tetragonal Ca₄Ni₃In₁₆ (P4/mmm) | r2SCAN | ⟨q_Bader⟩(Ca): 1.30 e | ⟨q_Bader⟩(Ni): -0.53 e | ⟨q_Bader⟩(In): -0.22 e
tetragonal BaPt₃Ga₄ (P4/mmm) | r2SCAN | ⟨q_Bader⟩(Ba): 1.31 e | ⟨q_Bader⟩(Pt): -1.26 e | ⟨q_Bader⟩(Ga): 0.61 e
rhombohedral Hf₂CrCo₃ (R3̄m) | r2SCAN | ⟨q_Bader⟩(Hf): 1.32 e | ⟨q_Bader⟩(Cr): -0.01 e | ⟨q_Bader⟩(Co): -0.87 e
orthorhombic Rb₄OICl (Cmcm) | r2SCAN+rVV10 | ⟨q_Bader⟩(Rb): 0.80 e | ⟨q_Bader⟩(O): -1.51 e | ⟨q_Bader⟩(I): -0.81 e | ⟨q_Bader⟩(Cl): -0.88 e
orthorhombic Cu₃Zn₂Ga (Cmmm) | r2SCAN | ⟨q_Bader⟩(Cu): -0.18 e | ⟨q_Bader⟩(Zn): 0.19 e | ⟨q_Bader⟩(Ga): 0.15 e
rhombohedral Mg₆Zn₇ (R3̄m) | r2SCAN | ⟨q_Bader⟩(Zn): -0.98 e
trigonal Zr₁₀Ge₇ (P3̄1m) | r2SCAN | ⟨q_Bader⟩(Zr): 1.22 e | ⟨q_Bader⟩(Ge): -1.75 e
monoclinic Sr₃WN₄ (C2/c) | r2SCAN | ⟨q_Bader⟩(Sr): 1.51 e | ⟨q_Bader⟩(W): 2.26 e | ⟨q_Bader⟩(N): -1.69 e
RbAg2SbSe4 (I-42m) | r2SCAN+rVV10 | ⟨q_Bader⟩(Rb): 0.80 e | ⟨q_Bader⟩(Ag): 0.35 e | ⟨q_Bader⟩(Sb): 1.20 e | ⟨q_Bader⟩(Se): -0.68 e
monoclinic Ag₂ZnMnO₄ (P2/m) | r2SCAN+U | ⟨q_Bader⟩(Ag): 0.54 e | ⟨q_Bader⟩(Zn): 1.37 e | ⟨q_Bader⟩(Mn): 2.00 e | ⟨q_Bader⟩(O): -1.11 e
orthorhombic LaNi₂GeN (Cmcm) | r2SCAN | ⟨q_Bader⟩(La): 1.71 e | ⟨q_Bader⟩(Ni): 0.03 e | ⟨q_Bader⟩(Ge): -0.26 e | ⟨q_Bader⟩(N): -1.50 e
orthorhombic TiMoSi (Pnma) | r2SCAN | ⟨q_Bader⟩(Ti): 1.32 e | ⟨q_Bader⟩(Mo): -0.17 e | ⟨q_Bader⟩(Si): -1.16 e
orthorhombic Sr₂Ag₃Au (Fmmm) | r2SCAN | ⟨q_Bader⟩(Sr): 1.41 e | ⟨q_Bader⟩(Ag): -0.60 e | ⟨q_Bader⟩(Au): -1.01 e
NiRu4Ga5 (P4/mmm) | r2SCAN | ⟨q_Bader⟩(Ni): -0.28 e | ⟨q_Bader⟩(Ru): -0.59 e | ⟨q_Bader⟩(Ga): 0.53 e
monoclinic CaAl₂Br₈ (C2/c) | r2SCAN+rVV10 | ⟨q_Bader⟩(Ca): 1.57 e | ⟨q_Bader⟩(Al): 2.36 e | ⟨q_Bader⟩(Br): -0.79 e
monoclinic Ca₃La₂UP₆ (C2/m) | r2SCAN+rVV10 | ⟨q_Bader⟩(Ca): 1.45 e | ⟨q_Bader⟩(La): 1.70 e | ⟨q_Bader⟩(U): 1.84 e | ⟨q_Bader⟩(P): -1.60 e
orthorhombic CrAmS₃ (Pnma) | r2SCAN | ⟨q_Bader⟩(Cr): 1.39 e | ⟨q_Bader⟩(Am): 1.71 e | ⟨q_Bader⟩(S): -1.03 e
monoclinic NbVO₄ (C2) | r2SCAN+U | ⟨q_Bader⟩(Nb): 2.90 e | ⟨q_Bader⟩(V): 1.98 e | ⟨q_Bader⟩(O): -1.22 e
B1 lanthanum antimonide | r2SCAN+rVV10 | ⟨q_Bader⟩(La): 1.60 e | ⟨q_Bader⟩(Sb): -1.60 e
orthorhombic Mg₃RhBi (Pmma) | r2SCAN | ⟨q_Bader⟩(Mg): 1.47 e | ⟨q_Bader⟩(Rh): -3.00 e | ⟨q_Bader⟩(Bi): -1.40 e
tetragonal Hf₃Cu₅ (P4/mmm) | r2SCAN | ⟨q_Bader⟩(Hf): 1.37 e | ⟨q_Bader⟩(Cu): -0.82 e
triclinic Sr₂RhZrO₆ (P1̄) | r2SCAN | ⟨q_Bader⟩(Sr): 1.63 e | ⟨q_Bader⟩(Rh): 1.66 e | ⟨q_Bader⟩(Zr): 2.59 e | ⟨q_Bader⟩(O): -1.25 e
orthorhombic PdPt₃Cu₂ (Fddd) | r2SCAN | ⟨q_Bader⟩(Pd): -0.04 e | ⟨q_Bader⟩(Pt): -0.24 e | ⟨q_Bader⟩(Cu): 0.38 e
AcScPd2Ga2 (P-3m1) | r2SCAN | ⟨q_Bader⟩(Ac): 1.67 e | ⟨q_Bader⟩(Sc): 1.56 e | ⟨q_Bader⟩(Pd): -1.31 e | ⟨q_Bader⟩(Ga): -0.30 e
monoclinic LiAc₂RhO₆ (C2/m) | r2SCAN | ⟨q_Bader⟩(Li): 0.90 e | ⟨q_Bader⟩(Rh): 1.75 e | ⟨q_Bader⟩(Ac): 2.29 e | ⟨q_Bader⟩(O): -1.21 e
triclinic C₁₃H₁₈N₄S (P1̄) | r2SCAN+rVV10 | ⟨q_Bader⟩(C): 0.08 e | ⟨q_Bader⟩(H): 0.04 e | ⟨q_Bader⟩(N): -0.45 e | ⟨q_Bader⟩(S): 0.03 e
Rb2PuO4 (I4/mmm) | r2SCAN+U | ⟨q_Bader⟩(Rb): 0.86 e | ⟨q_Bader⟩(Pu): 2.67 e | ⟨q_Bader⟩(O): -1.10 e
orthorhombic Cd(NH₂)I (Pmma) | r2SCAN+rVV10 | ⟨q_Bader⟩(Cd): 1.04 e | ⟨q_Bader⟩(N): -1.22 e | ⟨q_Bader⟩(H): 0.39 e | ⟨q_Bader⟩(I): -0.60 e
rhombohedral Sr₃Ag₂ (R3̄) | r2SCAN | ⟨q_Bader⟩(Sr): 1.12 e | ⟨q_Bader⟩(Ag): -1.68 e
Sr3CaCoO6 (R-3c) | r2SCAN+U | ⟨q_Bader⟩(Sr): 1.58 e | ⟨q_Bader⟩(Ca): 1.51 e | ⟨q_Bader⟩(Co): 1.59 e | ⟨q_Bader⟩(O): -1.31 e
IrB (P-6m2) | r2SCAN | ⟨q_Bader⟩(Ir): -0.28 e | ⟨q_Bader⟩(B): 0.28 e
monoclinic Cs₃Sc₂NpTe₆ (C2/m) | r2SCAN+rVV10 | ⟨q_Bader⟩(Cs): 0.75 e | ⟨q_Bader⟩(Sc): 1.72 e | ⟨q_Bader⟩(Np): 1.68 e | ⟨q_Bader⟩(Te): -1.23 e